First-principles data

formula & symmetry & functional & result \\
\hline
Zn$_{2}$SeTe & P-4m2, #115 & r2SCAN & density 5.477 g/cm³; mean distance to the nearest neighbour 2.522 Å; lattice constant a 4.173 Å; lattice constant c 5.873 Å; shortest distance from Zn to another atom 2.492 Å \\
Ni$_{3}$CoTa$_{2}$ & R-3m, #166 & r2SCAN & density 13.18 g/cm³; mean distance to the nearest neighbour 2.499 Å; lattice constant a 4.719 Å; lattice constant c 11.70 Å; mean distance from Co to its 6 nearest neighbours 2.378 Å; mean distance from Ni to its 6 nearest neighbours 2.366 Å \\
Mg3Zn3SSe2Te3 & Pm & r2SCAN & density 4.317 g/cm³; mean distance to the nearest neighbour 2.516 Å; lattice constant a 7.355 Å; lattice constant b 4.253 Å; lattice constant c 10.35 Å; β of the conventional cell 90.33 ° \\
Sr2ZrSnO6 & Pm & r2SCAN & density 4.332 g/cm³; mean distance to the nearest neighbour 2.064 Å; lattice constant a 6.094 Å; lattice constant b 3.923 Å; lattice constant c 8.222 Å; β of the conventional cell 110.2 ° \\